DFT results

formula & space group & case & functional & result \\
\hline
Nb2Cu & P63/mmc & at a pressure of 20 GPa & r²SCAN & density of states N(E) averaged over approximately EF ± 0.2 eV 0.783 states/eV per atom \\
In2Ga3As2Bi3 & Imm2 & biaxial ε∥ = -0.75%, (001) plane & PBEsol & density of states N(E) averaged over approximately EF ± 0.2 eV 0.117 states/eV per atom; E(ε) − E(0) 0.773 meV per atom; mean in-plane stress (negative in compression) -0.485 GPa \\
dibismuth triselenide & R-3m & at a pressure of 2 GPa & WC & density of states N(E) averaged over approximately EF ± 0.2 eV 0.237 states/eV per atom \\
Ni3AlZn2Ga & C2/m & biaxial ε∥ = -1.6%, (010) plane & PBEsol & density of states N(E) averaged over approximately EF ± 0.2 eV 0.490 states/eV per atom; E(ε) − E(0) 6.256 meV per atom; mean in-plane stress (negative in compression) -4.789 GPa \\